Q: What does r²SCAN+U+rVV10 give for orthorhombic NH4CuPO4·H2O in Pmn21?
A: The average volume of nitrogen atoms by Bader partitioning is 16.7 Å³, the average volume of hydrogen atoms by Bader partitioning is 2.2 Å³, the average volume of copper atoms by Bader partitioning is 8.9 Å³, the average volume of phosphorus atoms by Bader partitioning is 2.8 Å³ and the average volume of oxygen atoms by Bader partitioning is 14.7 Å³.

Task: estimate the DFT (r2SCAN) result for orthorhombic Y3ScCSb2 in Immm.
Answer: incompressibility 79 GPa